Computed values

| crystal | space group | system | functional | remark | result |
|---|---|---|---|---|---|
| Rb4KI5 (rubidium potassium iodide) | Immm | neutral K interstitial (K_i), 30-atom supercell | DFT-HSE06 | - | calculated widest gap in the density of states around E_F 4.648 eV; calculated occupied-unoccupied gap 0.000 eV |
| LaRh6Sn4 intermetallic | P-6m2 | - | rev-vdW-DF2 | doubtful: it includes the strain energy of another functional's geometry | formation energy -0.36 eV/atom |
| CuMoO4-III (100) | - | film 4.6 angstroms in thickness | HSEsol | not the ground state | magnetization M 0.17 μB/atom |
| PdNiAuIn2 intermetallic | P3m1 | (11-20)-oriented surface, film 4.4 angstroms in thickness | DFT-r2SCAN | - | DOS within ~0.2 eV of E_F 0.477 states/eV per atom |
| Ge3O4 (010) | Pbam | film 12.5 angstroms in thickness | DFT-HSE06 | - | calculated E_g 2.66 eV |
| BeGeSb2 | I-42d | substitutional Si impurity at the Ge site (SiGe), 1/10 substitution | DFT-HSE06 | - | calculated widest gap in the density of states around E_F 0.538 eV; calculated occupied-unoccupied gap 0.538 eV |
| Mg2B (magnesium boride) | C2/m | (100)-oriented surface, film 10.8 angstroms in thickness | rMS-RPBEl | - | DOS within ~0.2 eV of E_F 0.293 states/eV per atom |
| BaPt4Si4 (barium platinum silicide) | I4/m | - | BLYP | doubtful: it includes the strain energy of another functional's geometry | formation energy -0.69 eV/atom |